DFT results

Crystal  Symmetry  Theory  Cell volume per atom [Å^3/atom]
ScCuSe2  C2/m  r²SCAN  20.8
YScIrNi  F-43m  GGA-PBEsol  17.4
Hf8C4N  R-3m  PET-MAD-S 1.6 (machine-learned potential)  15.0
CaGaBSnO6  R3  HSE  12.1